Computed values

## full-Heusler Cu2MnIn
r2SCAN results
average Bader volume of Cu: 14.3 Å3
average Bader volume of Mn: 12.6 Å3
average Bader volume of In: 17.4 Å3

## Ba2 Pd5 Pt5 (space group Pmmm)
r2SCAN results
average Bader volume of Ba: 22.6 Å3
average Bader volume of Pd: 16.9 Å3
average Bader volume of Pt: 20.2 Å3

## Ga2 Pt2 Rh1 (space group P-3m1)
r2SCAN results
average Bader volume of Rh: 16.6 Å3
average Bader volume of Pt: 20.0 Å3
average Bader volume of Ga: 10.2 Å3

## Al1 Rh2 Y6 (space group Immm)
r2SCAN results
average Bader volume of Y: 21.2 Å3
average Bader volume of Rh: 31.8 Å3
average Bader volume of Al: 40.8 Å3

## Ba1 In2 La1 Mg2 (space group P-3m1)
r2SCAN results
average Bader volume of Ba: 33.8 Å3
average Bader volume of La: 26.9 Å3
average Bader volume of Mg: 12.5 Å3
average Bader volume of In: 53.8 Å3

## PaTe2Cl2 (space group C2/m)
r²SCAN+rVV10 results
average Bader volume of Pa: 20.1 Å3
average Bader volume of Te: 36.9 Å3
average Bader volume of Cl: 29.2 Å3

## Ba1 Y2 Zn6 (space group P6/mmm)
r2SCAN results
average Bader volume of Ba: 25.0 Å3
average Bader volume of Y: 17.5 Å3
average Bader volume of Zn: 22.9 Å3

## Cr3 Fe1 W2 (space group R-3m)
r2SCAN results
average Bader volume of W: 16.6 Å3
average Bader volume of Cr: 10.7 Å3
average Bader volume of Fe: 11.6 Å3

## Au2 Ba1 Ga1 (space group Pnma)
r2SCAN results
average Bader volume of Ba: 25.5 Å3
average Bader volume of Au: 27.0 Å3
average Bader volume of Ga: 17.8 Å3

## Ir1 Rh1 Sb2 Ti2 (space group Pm)
r2SCAN results
average Bader volume of Ti: 10.9 Å3
average Bader volume of Rh: 21.7 Å3
average Bader volume of Ir: 24.6 Å3
average Bader volume of Sb: 23.3 Å3

## Ag3 O8 P2 Rh1 (space group C2/m)
r2SCAN results
average Bader volume of Ag: 17.6 Å3
average Bader volume of Rh: 11.8 Å3
average Bader volume of P: 2.8 Å3
average Bader volume of O: 12.0 Å3

## Ag2 Mg3 Pd1 (space group P-3m1)
r2SCAN results
average Bader volume of Mg: 6.0 Å3
average Bader volume of Pd: 29.5 Å3
average Bader volume of Ag: 27.9 Å3

## Fe2 Mo1 (space group Fd-3m)
r2SCAN results
average Bader volume of Mo: 15.7 Å3
average Bader volume of Fe: 11.6 Å3

## Al1 Ca2 Ir2 Zn1 (space group Ibam)
r2SCAN results
average Bader volume of Ca: 14.3 Å3
average Bader volume of Ir: 35.5 Å3
average Bader volume of Zn: 13.8 Å3
average Bader volume of Al: 6.4 Å3

## Au6 Ga3 Sr2 (space group R-3c)
r2SCAN results
average Bader volume of Sr: 18.2 Å3
average Bader volume of Au: 24.5 Å3
average Bader volume of Ga: 14.6 Å3

## As3 P2 S1 Sc6 (space group C2/m)
r2SCAN results
average Bader volume of Sc: 10.8 Å3
average Bader volume of As: 29.1 Å3
average Bader volume of P: 27.8 Å3
average Bader volume of S: 26.0 Å3

## Ba2 Er1 In1 S5 (space group Cmc21)
r²SCAN+rVV10 results
average Bader volume of Ba: 25.8 Å3
average Bader volume of Er: 15.1 Å3
average Bader volume of In: 17.9 Å3
average Bader volume of S: 30.4 Å3

## Ir2 Ni3 Rh4 (space group C2/m)
r2SCAN results
average Bader volume of Ni: 10.2 Å3
average Bader volume of Rh: 13.8 Å3
average Bader volume of Ir: 15.2 Å3

## C5H7N3O2 (space group P-1)
r²SCAN+rVV10 results
average Bader volume of C: 8.3 Å3
average Bader volume of H: 5.7 Å3
average Bader volume of O: 15.0 Å3
average Bader volume of N: 12.1 Å3

## Ba1 I6 In2 Pb1 (space group R3)
r²SCAN+rVV10 results
average Bader volume of Ba: 29.9 Å3
average Bader volume of Pb: 27.2 Å3
average Bader volume of In: 33.4 Å3
average Bader volume of I: 54.9 Å3

## Hf4InC3 (space group P63/mmc)
r2SCAN results
average Bader volume of Hf: 12.6 Å3
average Bader volume of In: 27.8 Å3
average Bader volume of C: 14.1 Å3

## As2P (space group P1)
r2SCAN results
average Bader volume of As: 23.5 Å3
average Bader volume of P: 22.8 Å3

## hafnium monosulfide (HfS) (space group P63/mmc)
r2SCAN results
average Bader volume of Hf: 14.1 Å3
average Bader volume of S: 19.8 Å3

## Gd4 O4 Se4 Zr1 (space group C2/m)
r2SCAN results
average Bader volume of Gd: 15.9 Å3
average Bader volume of Zr: 11.9 Å3
average Bader volume of O: 12.5 Å3
average Bader volume of Se: 34.9 Å3

## C2 Cu1 N7 Sr6 (space group P21/c)
r2SCAN results
average Bader volume of Sr: 18.5 Å3
average Bader volume of Cu: 21.6 Å3
average Bader volume of C: 6.3 Å3
average Bader volume of N: 19.0 Å3

## ordered K1.5Na0.5ZnGe (space group Pm)
r2SCAN results
average Bader volume of K: 23.8 Å3
average Bader volume of Na: 13.2 Å3
average Bader volume of Zn: 28.4 Å3
average Bader volume of Ge: 46.0 Å3

## Cu2 Gd1 La1 O2 S2 (space group P4mm)
r2SCAN results
average Bader volume of La: 18.6 Å3
average Bader volume of Gd: 15.4 Å3
average Bader volume of Cu: 12.6 Å3
average Bader volume of O: 12.4 Å3
average Bader volume of S: 22.6 Å3

## C16H12Cu2HgI4N2S (space group C2/c)
r²SCAN+rVV10 results
average Bader volume of N: 20.1 Å3
average Bader volume of H: 6.4 Å3
average Bader volume of Cu: 14.5 Å3
average Bader volume of Hg: 26.7 Å3
average Bader volume of C: 10.2 Å3
average Bader volume of S: 17.6 Å3

## Au8 Sn1 (space group Immm)
r2SCAN results
average Bader volume of Au: 18.3 Å3
average Bader volume of Sn: 16.6 Å3

## KSnS4 (space group P21/c)
r²SCAN+rVV10 results
average Bader volume of K: 22.2 Å3
average Bader volume of Sn: 16.1 Å3
average Bader volume of S: 29.7 Å3

## AcHgIO6 (space group P312)
r2SCAN results
average Bader volume of Hg: 19.1 Å3
average Bader volume of Ac: 23.6 Å3
average Bader volume of I: 8.4 Å3
average Bader volume of O: 15.0 Å3

## Au8 Ca1 Zn2 (space group C2/m)
r2SCAN results
average Bader volume of Ca: 11.8 Å3
average Bader volume of Au: 20.1 Å3
average Bader volume of Zn: 11.2 Å3